First-principles data

Within PBEsol, a neutral Mg vacancy in MgY2 (space group R32) (24-atom cell, Y-rich) is found to have an E_form of 1.63 eV.
A neutral boron vacancy in orthorhombic InBAl₂Sb₄ (space group Pmm2) (32-atom host supercell, chemical potentials taken from the elemental phases) was studied in MACE-MPA-0 (machine-learned potential), where its E_form equals -0.65 eV.
Within PBE, a neutral Ba interstitial in trigonal BaSi2 (space group P-3m1) (54-atom cell, Si-rich) is found to have an E_form of 5.03 eV.
Within PET-MAD-S 1.6 (machine-learned potential), a neutral antimony vacancy in tetragonal Au₂InSn₂Sb (space group P4̄m2) (24-atom host supercell, chemical potentials taken from the elemental phases) is found to have an E_form of 0.19 eV.